First-principles data

[MACE-MPA-0 (machine-learned potential)] ZrPbBa2O6 [#123]: ΔEf = -2.60 eV per atom
[LDA] Co2PCl [#160] (remark: doubtful: it relaxed to a cell whose proportions differ from the given one's by over 8%): ΔEf = -0.26 eV per atom
[revPBE] ZrTaSi4 [Amm2]: ΔEf = -0.43 eV per atom
[PET-MAD-S 1.6 (machine-learned potential)] GaAlAsSb [R3m]: ΔEf = -0.38 eV per atom
[PET-OMAD-S (machine-learned potential)] In2RhLi [#225]: ΔEf = -0.44 eV per atom
[PET-OMAD-S (machine-learned potential)] SnAlLu [#74]: ΔEf = -0.40 eV per atom
[PBEsol] CuAgN [#194]: ΔEf = 0.75 eV per atom
[PET-OMat-S (machine-learned potential)] ordered PbS0.25Se0.75 [#187]: ΔEf = -0.49 eV per atom
[r2SCAN] cubic HfO2: ΔEf = -3.85 eV per atom; vs measured: HfO2 (monoclinic, P21/c): formation enthalpy -1144.7 kJ/mol, or -3.9547 eV/atom (298 K)
[r2SCAN] InAl3O6 [Cm] (remark: doubtful: it includes the strain energy of another functional's geometry): ΔEf = -2.63 eV per atom
[PBE] BiNaO2 [#12]: ΔEf = -1.24 eV per atom
[PBE] NiTaGe2 [#139] (remark: doubtful: it includes the strain energy of another functional's geometry): ΔEf = 0.07 eV per atom